- a single Co adatom on Cu(100) with Co in a quarter of its top layer: DFT-PBEsol (remark: a lower site may have been missed; the added element's arrangement is assumed) distance to the nearest Co atom (at its lowest site) 2.13 Å, height above the clean surface's outermost atom (at its lowest site) 1.41 Å, Bader charge (at its lowest site) 0.07 e, magnitude of its Hirshfeld spin moment (at its lowest site) 2.02 μB
- monoclinic HfO2 [P21/c], interstitial Ta, charge +3, atom: O with 3 Hf at 2.18 to 2.24 Å, 1 Ta at 2.25 Å and 1 O at 2.62 Å, 2.3 Å from the defect: r2SCAN ΔSCF (remark: such values missed their lab check; the ground state's spin is unsure) core-level O 1s binding-energy shift (relative to the same site in the perfect crystal) 0.81 eV, core-level O 1s binding-energy shift (relative to the mean over O's sites in the perfect crystal) 1.06 eV, initial-state part of the O 1s shift (relative to the same site in the perfect crystal) 0.98 eV, final-state (screening) part of the O 1s shift (relative to the same site in the perfect crystal) -0.17 eV
- zinc-blende GaAs, Hf<sub>Ga</sub>-V<sub>Ga</sub> associate, at the energy minimum of the migration path: DFT-HSE06 (remark: a rival form or path lies close; the same calculation in r2SCAN missed its lab check) lowest principal value of the elastic dipole (positive if it expands the crystal) (charge -2, Fermi level at the valence band top) -3.0 eV, middle principal value of the elastic dipole (positive if it expands the crystal) (charge -2, Fermi level at the valence band top) -1.0 eV, highest principal value of the elastic dipole (positive if it expands the crystal) (charge -2, Fermi level at the valence band top) -0.7 eV
- magnesium oxide MgO [Fm-3m], B<sub>Mg</sub>-V<sub>O</sub> associate, charge +2, spin 1/2, about Cs symmetry, nucleus: O with 6 Mg at 2.07 to 2.15 Å, 3.69 Å from the atom with the most spin: r2SCAN on HSE06 geometries (remark: in a test radical the isotropic part was over 25% off the all-electron value) isotropic ¹⁷O hyperfine coupling a -19.3 MHz, axial ¹⁷O hyperfine coupling b (A∥ = a + 2b) -3.20 MHz
- bare β-Si3N4(0001), band of the rock of CH3 bonded to N (mixed with the antisymmetric N-C stretch of CH3 bonded to N; the 3rd highest in wavenumber of 3 such; one mode per cell) at the reacting site after the step SiMe3(NMe2) → SiMe3* + NMe2*, 1.5 nm² cell: rev-vdW-DF2 (remark: such values missed their lab check in r2SCAN+rVV10; the product may have lower forms) harmonic wavenumber 1051 cm-1
- 4H-SiC [P6<sub>3</sub>mc], O<sub>C</sub>-Sc<sub>Si</sub> associate, 4H polytype, +1 charge state, C site with 4 Si neighbors at 1.88–1.90 Å and Si site with 4 C neighbors at 1.88–1.89 Å: DFT-r2SCAN (remark: such values missed their lab check) initial-state Si 2p binding-energy shift from the perfect crystal (one atom 2.3 Å from the defect's centre) 1.46 eV, initial-state Si 2p binding-energy shift from the perfect crystal (mean over 2 atoms 2.4 Å from the defect's centre) 1.46 eV, initial-state C 1s binding-energy shift from the perfect crystal (mean over 2 atoms 2.7 Å from the defect's centre, the lower in value of 2 sorts there) -0.52 eV, initial-state C 1s binding-energy shift from the perfect crystal (one atom 2.7 Å from the defect's centre, the higher in value of 2 sorts there) -0.45 eV, initial-state C 1s binding-energy shift from the perfect crystal (one atom 2.8 Å from the defect's centre) 0.98 eV, initial-state C 1s binding-energy shift from the perfect crystal (mean over 2 atoms 3.1 Å from the defect's centre) 0.78 eV
- Si2CN4 [Aea2], Nb on Si's site: DFT-HSE06 (remark: less sure for a partly filled d or f shell; the host's gap may be too narrow; this method missed its lab check) transition level above valence band (+1/0) 2.65 eV, transition level below conduction band (+1/0) 3.13 eV, transition level above valence band (0/-1) 4.04 eV, transition level below conduction band (0/-1) 1.74 eV
- *CH<sub>2</sub>C(CH)NCCHN → *CH<sub>2</sub>C(C)NCCHN + *H on the Co/Si-terminated CoSi<sub>2</sub>(110) facet: harmonic transition-state theory on rev-vdW-DF2 (remark: this method missed its lab check on barriers) log10 of the forward rate constant in s⁻¹ (200 °C) -0.7, log10 of the forward rate constant in s⁻¹ (300 °C) 1.9, log10 of the forward rate constant in s⁻¹ (400 °C) 3.7, log10 of the backward rate constant in s⁻¹ (300 °C, per site at unit coverages) 8.6